{"compound": "orthorhombic CuRh", "space_group": "Amm2, no. 38", "method": "optB86b-vdW", "calculated band gap [eV]": 0.00}
{"compound": "trigonal Cd3Mg3Se5Te", "space_group": "P3m1, no. 156", "system": "-1.6% axial strain in the [0001] direction", "method": "optB88-vdW", "calculated band gap [eV]": 0.49}